DFT results

With r2SCAN+rVV10, we obtain for the reaction O-Ta(NMe2)4* + H2 → O-TaH(NMe2)3* + HNMe2 (co-reactant's ligand exchange; following O-H* + Ta(NMe2)5 → O-Ta(NMe2)4* + HNMe2; the grafted Ta is bonded to one O of the surface) on (101) face of α-cristobalite (SiO2) bearing 4.9 single silanols (≡Si–OH) per square nanometre (1.63 nm² supercell) (remark: not checked against measurements) an adsorption energy E_ads of the reactant (negative = exothermic) of -0.05 eV, an energy of reaction ΔEr (reactants and products both separated) of 0.85 eV, an energy of the separated products relative to the separated reactants for the best site identified of 0.64 eV, a reaction energy from isolated reactants to adsorbed products (before desorption) of -0.23 eV and an energy change on desorption of the product molecule (adsorbed → gas) of 1.08 eV.